Calculated properties

Hg3TeS2 (C2)
functional: r2SCAN+rVV10
net magnetic moment μ: 0.00 μ_B/atom

LaCa2N2 (R-3m, #166)
functional: DFT-PBEsol
K_0: 49 GPa